DFT results

- pristine InAs(110), surface As atom (bonded to H and 3 In; 0.4 Å below the adsorbate-free surface's top heavy atom) beside the adsorbed product of the step MeOH → OMe* + H* (MeOH dissociates at a bond to H), adsorbed at a surface density of 0.64 × 10¹⁴ per cm²: PBEsol ΔSCF on r2SCAN+rVV10 geometries (remark: its lab check passed, but had no case like this; its calibration, in a metal, may not carry over; the product may have lower forms) As 3d5/2 binding energy (referenced to the vacuum level of the adsorbate-free surface, calibrated to one measured line) 45.99 eV